| compound | symmetry | system | method | remark | result | lab value |
|---|---|---|---|---|---|---|
| BaCuSeF | P4/nmm | (100) surface, 8.3 Å thick film | HSE06 | - | average nearest-neighbor distance 2.481 Å; film thickness t from the outermost nuclear positions 6.770 Å; min. internuclear distance 2.391 Å | - |
| Y<sub>4</sub>CBiSb | Cmcm | - | r2SCAN+SOC | - | electronic density of states near the Fermi level (within about 0.4 eV) 0.687 states/eV per atom | - |
| body-centered cubic elemental sodium | - | (111) surface, 19.3 Å thick film | WC | - | electron work function 2.60 eV | Na (Im-3m): work function 2.75 eV (very pure sample) |
| ZrIrGa2 | Cmcm | (001) surface, 12.8 Å film | PBEsol | - | electron work function 4.31 eV | - |
| TaPt<sub>9</sub>Cu<sub>2</sub> | P4/mmm | Mo<sub>Ta</sub> center, 1-in-4 replacement | r2SCAN+D3(BJ)-ATM | - | electronic density of states near the Fermi level (within about 0.4 eV) 0.836 states/eV per atom | - |
| Ag<sub>5</sub>CuSn<sub>2</sub> | Fmm2 | V<sub>Cu</sub><sup>×</sup> center, 32-atom supercell | HSE06 | - | electronic density of states near the Fermi level (within about 0.4 eV) 0.255 states/eV per atom | - |
| Hf<sub>5</sub>Sb<sub>3</sub> | Fmmm | Hf<sub>i</sub><sup>×</sup> center, 32-atom supercell | PBEsol | - | electronic density of states near the Fermi level (within about 0.4 eV) 0.573 states/eV per atom | - |
| Hf<sub>2</sub>SiGeO<sub>8</sub> | I-4m2 | - | OFR2 | - | average electron effective mass 0.56 m₀ | - |
| HfTiSb | P4/nmm | Sn<sub>Sb</sub> center, 1-in-8 replacement | PET-OMAD-S (machine-learned potential) | - | ΔE<sub>sub</sub> 0.40 eV | - |
| Mg<sub>6</sub>Ga<sub>5</sub>Al | Immm | (001) surface, 6.4 Å thick film | r2SCAN+D3(BJ)+SOC | doubtful: it includes the strain energy of another functional's geometry | E<sub>surf</sub> 0.90 J/m^2 | - |
| Na<sub>2</sub>InRhO<sub>4</sub> | P2/m | Mg<sub>Na</sub> center (site 1 of 2), 1-in-8 replacement | Hartree-Fock | - | net μ<sub>spin</sub> per cell 1 μB; largest on-site spin moment 0.823 μB | - |
| Pt<sub>3</sub>Cu<sub>7</sub> | P-1 | V<sub>Cu</sub><sup>×</sup> center (site 4 of 4), 30-atom supercell | r²SCAN | - | electronic density of states near the Fermi level (within about 0.4 eV) 0.484 states/eV per atom | - |
| YInN<sub>2</sub> | Pmmm | - | PBEsol | - | Debye characteristic temperature from elastic data 516.9 K | - |
| Pd<sub>4</sub>Au<sub>3</sub> | Immm | (010) surface, 7.9 Å thick film | r²SCAN | - | E<sub>surf</sub> 1.54 J/m^2 | - |
| In<sub>2</sub>GaAlSe<sub>6</sub> | C2/c | (001) surface, 5.3 Å thick film | HISS | - | VBM depth below vacuum 6.49 eV | - |
| SnPtS<sub>2</sub>Se<sub>2</sub> | C2/m | two-dimensional structure, number of layers: 2 | LDA | - | VBM depth below vacuum 5.76 eV | - |